First-principles data

We ran r²SCAN on Ge interstitial migration in MoS2 (P63/mmc) (bulk 2H, q=+2) (remark: r2SCAN's barrier changed by -0.16 eV from the smaller supercell to the larger, so it may not be converged in the cell's size) and found that its migration energy in the (0 0 1) plane is 1.28 eV. When Ni interstitial migration in CaF2 (Fm-3m) (fluorite-type, q=0) is calculated with r²SCAN, the energy barrier for three-dimensional migration is 0.64 eV. When Sn migration by the interstitial mechanism in Si3N4 (β-phase, charge 0) is calculated with RPA+ on HSE06's orbitals (remark: this method missed its lab check), the barrier height for migration in the [0 0 1] direction is 0.10 eV. When Al interstitial migration in WS2 (P63/mmc) (bulk 2H, q=+1) is calculated with HSE (remark: r2SCAN's barrier changed by -0.12 eV from the smaller supercell to the larger, so it may not be converged in the cell's size), the migration energy in the (0 0 1) plane is 1.39 eV. When S vacancy migration in thiospinel NiRh2S4 (path: the easiest) is calculated with r2SCAN on a learned potential's paths, the migration barrier Em is 0.93 eV. When Be interstitial migration in HfO2 (P21/c) (monoclinic, q=+2) is calculated with r²SCAN, the ΔEm ([0 0 1] direction) is 0.59 eV, the two-dimensional migration barrier ΔEm in the (1 0 0) plane (upper limit) is 0.68 eV and the upper bound on the 3D migration barrier is 3.01 eV. We ran RPA+ on HSE06's orbitals on K interstitial migration in BN (hexagonal, q=+1) (remark: this method missed its lab check) and found that its diffusion barrier in the (0 0 1) plane is 0.14 eV. When Cr interstitial migration in GaAs (q=+1, unpaired electrons: 5) is calculated with r²SCAN, the energy barrier for three-dimensional migration is 0.46 eV. We ran r²SCAN on Ti migration by the interstitial mechanism in BeO (P63mc) (wurtzite, charge +4) (remark: In r2SCAN another form that isn't compact lies up to 0.1 eV below the one that the barrier counts from) and found that its migration energy in the (0 0 1) plane is 2.04 eV and its upper bound on the 3D migration barrier is 2.20 eV. We ran HSE on Co migration by the interstitial mechanism in AlN (P63mc) (wurtzite, charge 0, unpaired electrons: 1) (remark: The lowest form's or the saddle's largest moves, in the smaller cell and then in HSE06, add up to over 0.8 Å, so HSE06's value is less sure) and found that its migration energy in the (0 0 1) plane is 0.76 eV. We ran r²SCAN on Si-vacancy-assisted migration of Si-site Se in Si (q=0, unpaired electrons: 2) (remark: If the spin changes on the way, to 0 unpaired electrons, the barrier in r2SCAN could be as low as 2.00 eV; If the spin changes on the way, to 0 unpaired electrons, the barrier in HSE06 could be as low as 2.01 eV) and found that its energy barrier for three-dimensional migration is 2.13 eV and its highest transition-state energy among solute hops is 1.08 eV. We ran r²SCAN on Be migration by the interstitial mechanism in LaAlO3 (R-3c) (rhombohedral, charge +2) and found that its energy barrier for three-dimensional migration is 1.05 eV. We ran RPA+ on r2SCAN's orbitals on Cr interstitial migration in C (diamond-cubic, q=0) (remark: At the highest saddle the closed shell isn't the lowest electronic state) and found that its migration barrier in all three dimensions is 3.00 eV. When Ru interstitial migration in AlAs (q=0, unpaired electrons: 2) is calculated with r²SCAN, the migration barrier in all three dimensions is 1.48 eV. We ran r2SCAN on a learned potential's paths on Si interstitial migration in Co7NiSi16 (Fm-3m) (path: the easiest) and found that its migration barrier Em is 1.91 eV. We ran RPA+ on HSE06's orbitals on Cl interstitial migration in TiO2 (rutile, q=-1) (remark: r2SCAN's barrier changed by +0.42 eV from the smaller supercell to the larger, so it may not be converged in the cell's size; In r2SCAN another form that isn't compact lies up to 0.5 eV below the one that the barrier counts from; r2SCAN's value in the smaller cell, where this and the later corrections are taken, differs from the larger cell's by 0.29 eV; this method missed its lab check) and found that its migration barrier in all three dimensions is 1.47 eV. When Hf migration by the interstitial mechanism in In2O3 (Ia-3) (bixbyite, charge +4) is calculated with HSE (remark: In r2SCAN a form with the displaced host atom further from the guest, or the host further rearranged, lies up to 0.9 eV below the lowest compact form), the energy barrier for three-dimensional migration is 1.45 eV. We ran HSE on Al-vacancy-assisted migration of Al-site Ca in Al2O3 (corundum, q=-4) (remark: 2 of the search's elastic bands or relaxations gave no result, which could hide a lower path; The guest and the vacancy have formal charges of one sign, so they may repel, and be kept together only by the definition; this method missed its lab check) and found that its diffusion barrier in the (0 0 1) plane is 2.51 eV. When O-vacancy-assisted migration of O-site N in ZrSiO4 (zircon-type, q=+1) is calculated with RPA+ on r2SCAN's orbitals (remark: In r2SCAN a form with the empty site further from the guest, or the host further rearranged, lies up to 0.5 eV below the lowest compact form; The r2SCAN search in 96 sites also met a path whose top is at only about 1.8 eV; this method missed its lab check), the barrier height for migration in the [1 0 0] direction is 2.12 eV. When Al interstitial migration in BAs (F-43m) (zinc-blende, q=+3) is calculated with HSE, the energy barrier for three-dimensional migration is 2.16 eV. When Al interstitial migration in φ-Mn3Al10 (path: the easiest) is calculated with r2SCAN on a learned potential's paths, the migration barrier Em is 1.08 eV. When Pd interstitial migration in SiC (F-43m) (3C, q=0) is calculated with r²SCAN, the energy barrier for three-dimensional migration is 1.86 eV. We ran HSE06 on a learned potential's paths on Cu vacancy migration in stannite Cu2HgGeS4 (ion charge: 1, path: the easiest) and found that its migration barrier Em is 1.06 eV. We ran HSE06 on a learned potential's paths on N vacancy migration in ordered Ga0.125Al0.875N (Cm) (ion charge: -3, path: the easiest) and found that its migration barrier Em is 2.99 eV.